According to DFT (r2SCAN), LaAuO2 (P63/mmc) has a ρ_calc of 7.875 g/cm3, a nearest-neighbor distance averaged over all atoms of 2.112 Å, a unit cell dimension a of 3.882 Å, a length of lattice vector c of 11.89 Å and an average of the 2 shortest interatomic distances from the Au site of 2.001 Å.

According to DFT (r2SCAN), TaCo2Cu (Immm) has a computed energy band gap of 0.00 eV.

Experimentally, LaFeO3 (orthorhombic perovskite, Pnma) has a saturation moment per atom of 0.0088 μB (single crystal, in a saturating field, weak ferromagnetic moment of canted antiferromagnet, bulk). At the r2SCAN+SOC level, rhombohedral LaFeO3 (R-3c) shows a total magnetic moment per atom of 0.98 μ_B/atom.

At the MACE-MPA-0 (machine-learned potential) level, MoSiGe (P3212) shows a formation energy of -0.27 eV per atom.

At the MACE-MPA-0 (machine-learned potential) level, GaBiO4 (Cmmm) (remark: without LO-TO splitting) shows a top zone-centre optical mode of 601 cm-1.

At the SCAN level, In3GaSb4 (I-42m) (remark: doubtful: it includes the strain energy of another functional's geometry) shows a formation energy of -0.17 eV per atom.

According to WC, Ag3InSb2 (I4/mmm) has a computed energy band gap of 0.00 eV.

At the DFT (PBEsol) level, LiNbO3-type ZnGeO3 (R3c) (+2% uniaxial strain along [11-20], other dimensions held) shows a softest optical mode frequency at q = 0 (negative if unstable) of 119.5 cm-1, an average ε∞ of 4.985 and a direction-averaged n(0) of 2.233.

According to DFT (r2SCAN), Al2PSb (R3m) has a cell volume per atom of 24.8 Å³ per atom.

According to hybrid DFT (HSE06), CsKLi2S2 (P4mm) has a computed min. direct gap of 3.618 eV and a directionally averaged hole effective mass (harmonic mean) of 1.075 mₑ.

At the OFR2 level, MoIr2Cu (P4/mmm) shows a cell volume per atom of 13.8 Å³ per atom.

According to MACE-MPA-0 (machine-learned potential), ZnGaAsS (R3m) ((0001)-plane biaxial strain: +2.25%) has a cell volume per atom of 22.9 Å³ per atom.

At the MVS level, Mg3Pd6Ag2Au (C2/m) ((001)-plane biaxial strain: +0.8%) shows a DOS near EF (about ±0.4 eV) of 0.297 states/eV per atom.

At the DFT-LDA level, In2WO6 (P-31m) shows a Hill-averaged shear modulus GH of 100.7 GPa, an E_Hill of 261.8 GPa, a C11 of 351.8 GPa, a C12 of 163.0 GPa, a C13 of 162.3 GPa and a C33 of 288.9 GPa.

According to PET-MAD-S 1.6 (machine-learned potential), In4SSe5 (C2/m) (remark: without LO-TO splitting) has a top zone-centre optical mode of 227 cm-1.

According to r2SCAN+D3(BJ), Cs6OTe2 (P-3m1) has a formation energy of -1.27 eV per atom.

According to hybrid DFT (HSE06), AgMn2InTe4 (I-42m) ((001)-plane biaxial strain: +1.5%) has a computed min. direct gap of 2.000 eV, a maximum local spin moment of 4.616 Bohr magnetons, a ΔE vs. the undeformed cell of 1.839 meV/atom and an average in-plane stress (tensile positive) of 0.578 GPa.

According to PET-OMAD-S (machine-learned potential), Ba2AgAs (R-3m) has a Hill-averaged shear modulus GH of 10.99 GPa, an E_Hill of 28.45 GPa, a C11 of 40.29 GPa, a C12 of 14.12 GPa, a C13 of 18.53 GPa and a C33 of 26.77 GPa.

According to BEEF-vdW, Ba2Zn3 (R-3m) has a formation energy of -0.20 eV per atom.

According to DFT (PBEsol), MoCuAl2 (P4/mmm) has a total magnetic moment per atom of 0.05 μ_B/atom.

According to B3LYP, CsAgMgTe2 (I-4m2) (+1.5% uniaxial strain parallel to [100]) has a computed energy band gap of 2.87 eV.

According to DFT (PBEsol), Zr2Hf3Ir (R-3m) (in the unit cell of Zr2Ti3Ir) has a DOS near EF (about ±0.2 eV) of 0.767 states/eV per atom, a direction-averaged Drude plasma frequency of 3.796 eV, a Drude plasma frequency for light polarized in the basal plane of 3.477 eV, an intraband plasma frequency ωp (E ∥ c) of 4.365 eV, a (ρλ)_avg over directions of 14.78 10⁻¹⁶ Ω m² and an in-plane ρ0 × λ (⊥ c) of 16.92 10⁻¹⁶ Ω m².

At the DFT (r2SCAN) level, MgRuGa (Pmmm) (+2.4% (100) biaxial strain, out-of-plane dimension fixed) shows a softest optical mode frequency at q = 0 (negative if unstable) of 139.4 cm-1.

At the DFT-LDA level, BeRu3Ti4 (Im-3m) (remark: doubtful: it includes the strain energy of another functional's geometry) shows a mixing energy relative to BeTi and RuTi in the Pm-3m structure of 27.45 meV/atom.